First-principles data

Crystal  Symmetry  Functional  Result
Cu2 Pd3 Si1  Cmmm  DFT-r2SCAN  Drude plasma frequency 5.68 eV; square root of the mean-square Fermi velocity 7.12 ×10⁵ m/s; ρ·λ 11.9 ×10⁻¹⁶ Ω m²; smallest principal plasma frequency 4.86 eV; maximum Drude plasma frequency 6.80 eV; resistivity scaling figure of merit ρλ for the best axis 9.21 ×10⁻¹⁶ Ω m²
Fe2 I8 Na1 Rb1  P-3  r2SCAN+U+rVV10  mean atoms-in-molecules (AIM) charge on Rb 0.88 e; mean atoms-in-molecules (AIM) charge on Na 0.86 e; mean atoms-in-molecules (AIM) charge on Fe 1.14 e; mean atoms-in-molecules (AIM) charge on I -0.50 e
Cl6 Np1 Se4  P-1  r2SCAN+rVV10 shifted to the HSE06 gap  refractive index n (λ → ∞) 2.27; electronic dielectric constant 5.15; n at 589 nm 2.38; static electronic birefringence 0.571; birefringence at 589 nm 0.779; direct absorption edge (α = 1 μm⁻¹) 1.93 eV
C6H2CdN2O4  P2_1/c  DFT-HSE06  theoretical Eg^dir 4.25 eV; bandgap calculated with spin–orbit coupling (SOC) 4.16 eV
K4 Pu3 Te8 Ti1  R-3m  r2SCAN+rVV10  VBM offset between the two spin channels 0.69 eV; opposite-spin conduction band edge above the CBM 0.67 eV
Sb4 Sr3 Zn2  C2/m  r2SCAN+rVV10  elastic stiffness C46 5.4 GPa
As1 In1 Rh2  P2_1/c  DFT-r2SCAN  resistivity–mean free path product along the worst axis 39.1 ×10⁻¹⁶ Ω m²
Li1 Na1 Pd1 Se2  Cmc2_1  DFT-r2SCAN  formation energy per atom -1.0 eV per atom
Mn5Ti(PO4)6  P1  r2SCAN+U  elastic stiffness C11 223 GPa; elastic stiffness C12 99.7 GPa; elastic stiffness C13 94.3 GPa; elastic stiffness C22 228 GPa; elastic stiffness C23 86.0 GPa; elastic stiffness C33 182 GPa
Cs2 O6 Pa1 U1  Fm-3m  DFT-r2SCAN  formation energy per atom -3.2 eV per atom
Br14 Cs6 V3  P3  r2SCAN+U+rVV10  mean atomic volume 39 Å³/atom
F1 O4 S1 V1  P-1  r2SCAN+U  me* (17° from [001]) 3.3 mₑ; effective electron mass along a direction 13° from [010] 12 mₑ; me* (14° from a*) 14 mₑ
Bi2 Cu1 Ti6  P-62m  DFT-r2SCAN  net spin moment 0.0 μB per atom
L12 MnZn3  -  DFT-r2SCAN  mean Bader atomic volume of manganese 12.7 Å³; mean Bader atomic volume of zinc 14.2 Å³
Na6RhF12  P-1  DFT-r2SCAN  μ0M 0.13 T
half-Heusler TbNiSb  F-43m  DFT-r2SCAN  electron band mass 0.67 mₑ